Calculated properties

Crystal & System & Functional & Shortest Si-Ru contact [angstrom] & Shortest Si-Al contact [angstrom] & Additional expansion perpendicular to the boundary plane vs. the clean boundary [angstrom] \\
\hline
substitutional Si on the Al site at the Σ5(210)[001] symmetric tilt grain boundary of CsCl-type RuAl & solute coverage of 2.51 nm⁻² & DFT (r2SCAN) & 2.33 & 2.65 & -0.04 \\